{"compound": "monoclinic Pt5Mo", "space_group": "Cm, No. 8", "system": "+3% equibiaxial strain in (001), other strain components zero", "method": "DFT-LDA", "density of states within about 0.2 eV of the Fermi level [states/eV per atom]": 1.015, "energy relative to the unstrained cell [meV/atom]": 46.65, "mean in-plane stress, positive in tension [GPa]": 15.87}
{"compound": "rhombohedral chromium tribromide", "system": "uniaxial [1-100] strain of -0.5%", "experimental value": "unstrained CrBr3 (R-3): density = 4.68 g/cm³; unstrained CrBr3 (hexagonal cell, R-3): a = 6.26, c = 18.2 Å", "method": "rev-vdW-DF2", "lattice constant a [Å]": 6.300, "lattice constant c [Å]": 18.23, "density [g/cm³]": 4.622, "mean distance to the nearest neighbour [Å]": 2.501, "shortest distance from Br to its first shell of neighbours [Å]": 2.501, "longest distance from Br to its first shell of neighbours [Å]": 2.505}
{"compound": "tetragonal Ru8Nb4TaTi3", "space_group": "P4mm, No. 99", "system": "P = 16 GPa", "method": "DFT (PBE)", "density of states within about 0.4 eV of the Fermi level [states/eV per atom]": 0.742}
{"compound": "orthorhombic ordered Sc0.75In0.25N", "space_group": "Cmmm, No. 65", "method": "r2SCAN+SOC", "lowest optical phonon at the zone centre (negative if imaginary) [cm⁻¹]": 139.6}
{"compound": "3C-SiC", "space_group": "F-43m", "system": "+3% biaxial strain in the (001) plane, other dimensions held", "experimental value": "unstrained SiC (3C, F-43m): band gap = 2.36 eV (298 K)", "method": "B3LYP", "calculated band gap [eV]": 2.79}
{"compound": "hexagonal VHfS4", "space_group": "P-6m2, No. 187", "system": "+0.8% biaxial strain parallel to (0001)", "method": "PBE+D3(BJ)", "density of states within about 0.2 eV of the Fermi level [states/eV per atom]": 0.321, "spin polarisation near the Fermi level [%]": -52.31, "largest spin moment on one atom [μB]": 0.826, "energy relative to the unstrained cell [meV/atom]": 1.495, "mean in-plane stress, positive in tension [GPa]": 1.624}
{"compound": "tetragonal copper aluminum oxide", "space_group": "P4mm, No. 99", "method": "r2SCAN meta-GGA", "calculated band gap [eV]": 0.00}
{"compound": "rhombohedral BiInAu4", "space_group": "R3, No. 146", "system": "uniaxial [0001] strain of +1.5%", "method": "DFT (PBEsol)", "volume [Å³/atom]": 20.2}